Computed values

Within rSCAN, TiGeSi$_{2}$O$_{8}$ [Immm, No. 71] (+2% biaxial strain in the (100) plane, other dimensions held) is found to have a mean electron effective mass of 1.10 m_e.
PbCdSSe [Pmm2, No. 25] was studied in GGA-PBEsol (remark: doubtful), where its mean electron effective mass equals 0.44 m_e.
Within r2SCAN meta-GGA, YAl$_{4}$N$_{5}$ [C2/m, No. 12] is found to have a mean electron effective mass of 0.56 m_e.
SnGeS$_{3}$Se [P1, No. 1] (+1.5% biaxial strain in the (001) plane) was studied in optB86b-vdW, where its mean electron effective mass equals 0.35 m_e.
Zr$_{2}$HfTiO$_{8}$ [P1, No. 1] (+1% biaxial strain in the (100) plane, other dimensions held) was studied in DFT-LDA (remark: doubtful), where its mean electron effective mass equals 2.44 m_e.
Within GGA-PBEsol, InGaAl2AsP2Sb [Pm] (+0.75% shear strain between [001] and [010]) (remark: doubtful: the gap is so narrow that the bands may be inverted) is found to have a mean electron effective mass of 0.13 m_e.
Within DFT-LDA, cubic potassium cadmium fluoride [Pm$\bar{3}$m, No. 221] (at 12 GPa) is found to have a mean electron effective mass of 0.45 m_e.
Within r2SCAN meta-GGA, W4S5Se3 [Pm] (+1% biaxial strain in the (001) plane) is found to have a mean electron effective mass of 0.43 m_e.
Within r2SCAN+D3(BJ), In$_{5}$AlP$_{6}$ [Cm, No. 8] is found to have a mean electron effective mass of 0.10 m_e.
Within DFT-LDA, Pb2SnTiO6 [R3m] (+1.6% uniaxial strain along [0001], other dimensions held) is found to have a mean electron effective mass of 1.01 m_e.
Within r2SCAN+rVV10, MoSeS (molybdenum sulfide selenide) [C2/m, No. 12] (+2% biaxial strain in the (100) plane, other dimensions held) is found to have a mean electron effective mass of 0.63 m_e.
Within DFT-LDA, a 2D sheet of CdZnCl$_{4}$ (+3.6% biaxial strain in its plane) is found to have a mean electron effective mass of 0.42 m_e.